Calculated properties

Compound & Case & Theory & Remark & Result \\
\hline
N_O in a-InGaZnO$_{4}$ & O site, original bond lengths Zn–O 1.97 Å, Ga–O 2.01 Å, In–O 2.11 and 2.54 Å, E$_{F}$ at the CBM, referenced to ½N$_{2}$ and ½O$_{2}$ & DD-PBE0 & a learned potential made the glass; not checked against measurements, and a related check on crystals missed; a single hole may be bound too weakly; one site in one model & formation energy in charge state 0 4.82 eV \\
CH2 adsorbed on Ru(0001) & - & r2SCAN+rVV10//rev-vdW-DF2 & the same calculation in rev-vdW-DF2 missed its lab check & formation energy w.r.t. CH$_{4}$(g) + H$_{2}$(g) 0.37 eV \\
NH$_{2}$NH adsorbed on Mo(110) in the presence of 1.1 preadsorbed ethylbenzene molecules per nm² & 1.75 nm² cell, PhEt: ethylbenzene & optB88-vdW//rev-vdW-DF2 & the same calculation in rev-vdW-DF2 missed its lab check on clean surfaces & formation energy w.r.t. NH$_{3}$(g) + H$_{2}$(g) -0.26 eV \\
adsorbed CCHCO on Ir(111) with preadsorbed CH$_{3}$C at 4.8 per nm² & surface cell area 1.03 nm² & r2SCAN+rVV10//rev-vdW-DF2 & the same calculation in rev-vdW-DF2 missed its lab check on clean surfaces & E$_{f}$ [CH$_{4}$(g)/H$_{2}$O(g)/H$_{2}$(g) reference] 4.12 eV; coverage-induced change in adsorption energy from the clean surface (positive if weaker) 0.26 eV \\